First-principles data

We ran ωB97X-D3(BJ) on the transition state of the gas-phase reaction CoCp(CO)2 + Si(OCH3)(OSiH3)3 → Co(CH3O)(CO)2 + Si(OSiH3)3(cyclo[CHCHCHCHCH]) (singlet path, step 2 of 2; second reactant: a molecular model of a methoxy group; surface modeled: silica) and found that its Co-C distance (bond that the reaction breaks) is 2.22 Å, its Co-C Mayer bond order (bond that the reaction breaks) is 0.52, its Si-O distance (bond that the reaction breaks) is 2.36 Å, its Si-O Mayer bond order (bond that the reaction breaks) is 0.22, its Co-O distance (bond that the reaction forms) is 1.87 Å and its Co-O Mayer bond order (bond that the reaction forms) is 0.52.
When the gas-phase reaction CoCp2 + SiF(OSiH3)3 → CoCpF + Si(OSiH3)3(cyclo[CHCHCHCHCH]) (second reactant: a molecular model of a fluoride; surface modeled: silica) is calculated with ωB97X-D3(BJ), the Co-C distance (reacting bond in the first reactant) is 2.08 Å, the Co-C Mayer bond order (reacting bond in the first reactant) is 2.18, the Hirshfeld charge on the Co in the first reactant is 0.12 e, the Si-F distance (reacting bond in the second reactant) is 1.58 Å, the Si-F Mayer bond order (reacting bond in the second reactant) is 1.22 and the Hirshfeld charge on the Si at the reaction site in the second reactant is 0.63 e.